First-principles data

1. tetragonal intermetallic Ti5Co4Al (P4/mmm): PBEsol+SOC (remark: doubtful) density of states N(E) averaged over approximately E_F ± 0.2 eV 1.013 states/eV per atom
2. tetragonal intermetallic Ir2PtAl3 (P4/mmm): rev-vdW-DF2 K_0 218 GPa